Within r²SCAN, VMo3N4 (P-3m1, #164) (biaxial ε_∥ = -1%, (0001) plane) is found to have a density of states within about 0.2 eV of the Fermi level of 0.388 states/eV per atom, an energy relative to the unstrained cell of 4.703 meV/atom and a mean in-plane stress, positive in tension of -7.606 GPa.
CuAu-ordered Ga2PAs (P-4m2, #115) was studied in PBEsol (remark: without LO-TO splitting), where its highest zone-center phonon frequency equals 344 cm⁻¹.
Si2CGe (R3m, #160) was studied in r²SCAN (remark: doubtful: it includes the strain energy of another functional's geometry), where its formation energy equals 0.36 eV per atom.
Within PBE, sodium cuprate(III) (Cmcm, #63) is found to have a formation energy of -0.95 eV per atom.
TiTaNbCo9 (Amm2, #38) (under uniaxial strain of +2% in the [100] direction) was studied in PBE, where its lattice constant a equals 3.692 Å, its lattice constant b equals 5.098 Å, its lattice constant c equals 15.29 Å, its mean distance to the nearest neighbour equals 2.530 Å, its shortest distance from Co to its first shell of neighbours equals 2.508 Å and its longest distance from Co to its first shell of neighbours equals 2.597 Å.
Within PBE, Li4InVO6 (Cm) is found to have a volume of 12.1 Å³ per atom.
Within PBEsol, AgAuS (Fddd, #70) ((001) plane strained biaxially by +2.4%, remaining dimensions unchanged) is found to have a mean distance to the nearest neighbour of 2.444 Å, a shortest distance from S to its first shell of neighbours of 2.322 Å and a longest distance from S to its first shell of neighbours of 2.322 Å.
Within PBE, PbSrZr2O6 (Pmm2, #25) (remark: doubtful) is found to have a mean electron effective mass of 1.24 electron masses.
Within PBEsol, Al3Ni (Pm-3m) is found to have a density of states within about 0.2 eV of the Fermi level of 0.465 states/eV per atom, a mean Fermi velocity of 7.156 10⁵ m/s, a shear modulus (Hill average) of 47.35 GPa, a Young's modulus (Hill average) of 126.8 GPa, an elastic constant C11 of 213.5 GPa and an elastic constant C12 of 90.34 GPa. Experimentally, Al3Ni (Pnma) has a Young's modulus of 143 GPa.
GeSi9 (R3m) (+3% biaxial strain in the (0001) plane, other dimensions held) was studied in LDA, where its hole mass (harmonic mean over directions) equals 0.204 m_e and its mean in-plane stress, positive in tension equals 6.233 GPa.
YScN2 (C2/m) (+0.8% uniaxial strain along [100]) was studied in TASK, where its calculated smallest direct gap equals 1.440 eV.
Within PBEsol, CoCu (Cmmm, #65) is found to have a formation energy of 0.20 eV per atom.